Calculated properties

We ran rev-vdW-DF2//r2SCAN+rVV10 on the reaction SiH2CH3* + H* → SiH2* + CH4(g) (elimination from an adsorbed fragment; the group's CH3 leaves with the other site's H) at neighbouring atoms of two dimers in one row (Si-SiH2CH3 and Si-H) on Si(001)-(2×1):H surface, apart from the reacting sites (2.36 nm² surface cell) (remark: not checked against measurements; the path's product lies well above the lowest) and found that its reverse activation energy from the adsorbed products is 0.48 eV. When the etch step (*Ge)(*Si)(*SiCl)GeCl + HCl(g) → (*Ge)(*SiCl)GeCl2 + *SiH (HCl breaking the Ge-Si back bond) on Si0.5Ge0.5(100)-(2×1), with one Cl on each dimer atom (at the Ge that starts bonded to Cl at 2.16, Si at 2.41, Si at 2.47 and Ge at 2.44 Å, whose 2.41 Å bond breaks, 1.22 nm² cell) is calculated with rev-vdW-DF2//r2SCAN+rVV10 (remark: r2SCAN+rVV10 missed its lab check on barriers; a higher saddle may lie on the way; a lower path may exist; one random arrangement of the alloy; other bonds change too; the product probably lies well above its usual form), the backward barrier is 0.74 eV. We ran RPBE on an O vacancy near the interface of amorphous SiO2 on amorphous InGaZnO4 (model 2) (2.1 Å into the amorphous InGaZnO4 from interface 2, total charge 0, reaction: the O vacancy + H2 → 2 H on its cations) (remark: one path at one site in one model; the H2 is bound to the site; not checked against measurements) and found that its backward barrier is 0.71 eV. We ran DFT-HSE06 on a Si dangling bond (backed by three Si, a centre of the Pb family) near the interface of Si4O5N2 on Si(001) (0.9 Å into the Si from interface 1, total charge 0, reaction: Si• + HF → Si-F + H) (remark: one path at one site in one model; a route with other bond changes is lower; the released atom ends up bonded, not free; an end point may not be fully relaxed; more than one step, with one saddle converged; not checked against measurements) and found that its backward barrier is 1.30 eV. We ran r2SCAN+rVV10 on the reaction Ge2H6(g) → GeH3* + GeH3* (dissociative adsorption) at two bonded surface atoms (bare Ge and bare Ge) on otherwise H-covered Ge(110) (1.36 nm² cell) (remark: this method missed its lab check on barriers; other bonds change too; the product isn't quite the equation's) and found that its reverse activation barrier Ea(rev) is 0.84 eV. We ran RPBE//r2SCAN+rVV10 on the etch step *Ga + *NH2 + HF(g) → *Ga-F + NH3(g) (HF turning NH2 into NH3) on GaN(0001), with NH2 on three in four of the top Ga atoms and NH3 on the rest (1.05 nm² cell) (remark: not checked against measurements; a barrierless path may exist; a higher saddle may lie on the way; the polar slab has an unscreened field; the saddle covers only a later part of the step; the saddle covers only part of the step) and found that its reverse activation energy from the adsorbed products is 0.24 eV. When a near-interface Si dangling bond with two Si and one Ge back-bonds in the HfO2/SiO2/Si-strained Si0.75Ge0.25(001) stack (0.4 Å into the Si0.75Ge0.25 from interface 1, the upper (001) face of Si0.75Ge0.25 against SiO2, total charge 0, reaction: Si-H → bare Si + H in a nearby bond) is calculated with DFT-HSE06 (remark: one path at one site in one model; the products have a lower arrangement; this method missed its lab check), the backward barrier is 0.64 eV and the energy of reaction (final minus initial state) is 1.90 eV. We ran r2SCAN+rVV10 on an N dangling bond (backed by two Si) near the interface of Si3N4 on the polar faces of GaN (5.5 Å into the amorphous Si3N4 from interface 1, the Ga face, (0001), of GaN against Si3N4, total charge 0, reaction: N• + H2 → N-H + H) (remark: one path at one site in one model; the released atom ends up bonded, not free; not checked against measurements) and found that its backward barrier is 1.08 eV.